Simulation summary

PBEsol predicts that Mo-site Fe at an edge dislocation with b ∥ ⟨100⟩ in Mo in Im-3m (⟨100⟩(011) slip system, dislocation line along ⟨011⟩, one defect every 8.9 Å along the dislocation) has a distance from Fe to its nearest atom (at the core) of 2.42 Å, a Löwdin charge of Fe (at the core) of 0.31 e, a distance of its best site from the core's centre of 1.8 Å and an excess Voronoi volume of its best site in the clean core of -6.2 %.
r²SCAN on HSE06 geometries predicts that a S dopant on an O site next to an O-site vacancy in low quartz (SiO2) (charge -1, spin 1/2, about C1 symmetry, nucleus: Si with 3 O at 1.62 to 1.63 Å and 1 S at 2.07 Å, 3.59 Å from the atom with the most spin) (remark: a lower, rearranged state exists) has a net spin on the atom (in its Voronoi cell) of 0.010 electrons.